Calculations on a Ga atom (bonded to 4 O at 1.80 to 1.93 Å) in a-InGaZnO₄ (cooling rate 3 K/ps) (defect-free, quenched sample 4) with LAK on r2SCAN geometries (remark: such values missed their lab check; a learned potential made the glass) yield a C_Q (e²qQ/h) of ⁷¹Ga of -15.2 MHz.